Calculated properties

- monoclinic HfO2 in P21/c, Mo on Hf's site, charge -2, spin 1, about C1 symmetry, nucleus: Mo with 6 O at 2.06 to 2.36 Å, part of the defect and with the most spin: PBEsol on HSE06 geometries (remark: not checked against measurements; this charge is never the stable one; the sign means little, as η is near 1) CQ(⁹⁵Mo) 3.69 MHz